Simulation summary

PtAl (space group P213), free-standing 1.13 nm thick (111) film, 16 atomic layers, unlike faces with the top one Pt-terminated and cut 0.87 Å above the next Al layer, 300 K, current along [1-21]; DFT (r2SCAN) (remark: not checked against measurements); ballistic conductance normalised to width: 3.11 G₀/nm; conductance per unit cross-section in the ballistic limit: 0.214 ×10¹⁵ S/m²; area-normalized ballistic conductance relative to bulk: 1.07; bulk-normalized conductivity (CRTA, same τ as bulk): 0.576
amorphous oxide with a metal composition of In:Ga:Zn = 5:1:3, O atom (bonded to 3 In at 2.02 to 2.10 Å), pristine structure from quench run 2; HSE06 on r²SCAN geometries (remark: such values missed their lab check; a learned potential made the glass); oxygen-17 quadrupolar coupling C_Q: 5.40 MHz
fcc Cu(111) / Al3W-terminated P6322 Al5W(10-10) junction, bottom-up sequence, lattice matching 8:1 (surface cells), largest strain 1.9%, in-plane rotation of close-packed rows 8° per successive crystal; DFT (r2SCAN) (remark: an idealized interface); interface interlayer spacing, Cu below, Al5W above: 0.85 angstrom; closest Cu–Al contact across the lower Cu/upper Al5W interface: 2.38 angstrom; closest Cu–W contact across the lower Cu/upper Al5W interface: 2.51 angstrom
aqueous conversion of [Ce(C10H12N2O8)(H2O)2]⁻ (distorted dodecahedral, doublet, ligand bound by 2 amine N and 4 carboxyl O) to [Ce(C10H12N2O8)]⁻ (octahedral, doublet, ligand bound by 2 amine N and 4 carboxyl O), balanced by liquid water; ligand, in any protonation state: ethylenediaminetetraacetate; PBE0-D3(BJ)/SMD//B3LYP-D4 with no outer waters (remark: not checked against measurements); standard-state Gibbs free energy change (25 °C): 5.9 kJ/mol
α-cristobalite SiO2(101) with 4.9 single silanols per nm², O atom (in C4H12NO3Si; bonded to C and O; accepting an H bond from O) of the adsorbed product of the step O-SiMe2(NMe2)* + O3 → O-SiMe(NMe2)(CH2-OOOH)* (earlier: SiMe2(NMe2)2 binds at O-H and loses NMe2 as HNMe2), coverage 0.61 per nm²; r²SCAN ΔSCF on r²SCAN+rVV10 geometries (remark: its lab check passed, but had no case like this; the product may have lower forms); O 1s XPS peak position on a binding-energy scale zeroed at the adsorbate-free surface's vacuum level and calibrated with one measured line: 539.31 eV; O 1s binding energy shift relative to the substrate peak: 1.34 eV; initial-state O 1s chemical shift referenced to the substrate signal: 1.90 eV; final-state contribution to the O 1s core-level shift relative to the substrate peak: -0.56 eV
Cu (space group Fm-3m), under [111] uniaxial compressive stress; DFT (r2SCAN); energy increase ΔE over the unstrained state at 0.8% compressive strain: 0.6 meV atom⁻¹; energy increase ΔE over the unstrained state at 2% compressive strain: 3.4 meV atom⁻¹; energy increase ΔE over the unstrained state at 4% compressive strain: 13.9 meV atom⁻¹; energy increase ΔE over the unstrained state at 6% compressive strain: 31.8 meV atom⁻¹; energy increase ΔE over the unstrained state at 8% compressive strain: 57.2 meV atom⁻¹; energy increase ΔE over the unstrained state at 10% compressive strain: 89.8 meV atom⁻¹
reaction HI* + O* → OH* + I* on Si-terminated hexagonal MoSi2(10-11); harmonic transition-state theory on r²SCAN+rVV10//rev-vdW-DF2 (remark: the same calculation in rev-vdW-DF2 missed its lab check on barriers); common logarithm of the rate constant of the forward reaction in s⁻¹ per site, at 200 °C and unit coverages: 11.3; common logarithm of the rate constant of the forward reaction in s⁻¹ per site, at 300 °C and unit coverages: 11.5; common logarithm of the rate constant of the forward reaction in s⁻¹ per site, at 400 °C and unit coverages: 11.6
aqueous conversion of [Ni(CH3O3S)(H2O)5]⁺ (octahedral, triplet, ligand bound by 1 sulfuryl O) to [Ni(CH3O3S)(H2O)4]⁺ (octahedral, triplet, ligand bound by 2 sulfuryl O), balanced by liquid water; ligand, in any protonation state: methanesulfonate; LC-ωPBE-D3(BJ)/SMD//B3LYP-D4 with no outer waters (remark: not checked against measurements); standard-state Gibbs free energy change (25 °C): 19.5 kJ/mol